Simulation summary

formula  space group  system  functional  surface energy γ [J m⁻²]
HfZr4O  C2/c  (40-1) surface  DFT-r2SCAN  2.01
Sr3Fe2O5  Immm  (001) surface  DFT-r2SCAN  0.71
BABF  P-62c  (11-24) surface  DFT-r2SCAN  0.80
Fe3Al13  R3c  (21-31) surface, no spin  DFT-r2SCAN  1.48
KC2O2N5  P-1  (112) surface  DFT-r2SCAN  0.10
La2OS2  P2_1/c  (10-2) surface  DFT-r2SCAN  0.73
La4N3F  Cmmm  (201) surface  DFT-r2SCAN  0.74
Zr3FeN  Cmcm  (023) surface  DFT-r2SCAN  1.98
V2Mn3Al  P-3m1  (0001) surface  DFT-r2SCAN  2.38
Hf6NiSn2  P-62m  (10-10) surface, no spin  DFT-r2SCAN  1.83
HfZrTaW3  R3m  (01-12) surface  DFT-r2SCAN  3.09
Ruddlesden-Popper Ba2ZrO4  -  (001) surface  DFT-r2SCAN  0.60
Y6MnBi2  P-62m  (11-20) surface  DFT-r2SCAN  0.94
calcium metaborate  Pbcn  (001) surface  DFT-r2SCAN  0.44
Al5As3S3  Pmm2  (110) surface  DFT-r2SCAN  0.89
In3SbTe3  Cm  (511) surface  r2SCAN+rVV10  0.47
PdCu7  Fm-3m  (311) surface  DFT-r2SCAN  1.81
TbAl2Ge2  P-3m1  (0001) surface  r2SCAN+rVV10  0.97
Bi3In5O12  Ia-3d  (211) surface  DFT-r2SCAN  0.92
ZrFe3Ge2  Pmmn  (100) surface  DFT-r2SCAN  1.89
SrTa2N4  Cmcm  (111) surface  DFT-r2SCAN  1.16
Ag2CdSiSe3S  Cm  (001) surface  DFT-r2SCAN  0.27
Sc6Zr2O  C2/m  (20-1) surface  DFT-r2SCAN  1.35
ThBi  Pm-3m  (221) surface  DFT-r2SCAN  0.77
HfZr  P-6m2  (20-23) surface  DFT-r2SCAN  1.94
Ta4AlC3 MAX phase  -  (10-10) surface  DFT-r2SCAN  2.17
Mo2BeB  Amm2  (013) surface  DFT-r2SCAN  3.50
KBa2O  Cmme  (041) surface  r2SCAN+rVV10  0.23
CuIn5S8  F-43m  (100) surface  DFT-r2SCAN  0.34
Sr2CaLa2Zr3O12  P1  (100) surface  DFT-r2SCAN  1.19
LaPd5  P6/mmm  (21-31) surface  DFT-PBEsol  1.58
AgGaSeS  Cc  (010) surface  r2SCAN+rVV10  0.52